Computed values

C10H2F4O2Te [P-1]
functional: HSEsol
computed band gap: 3.61 eV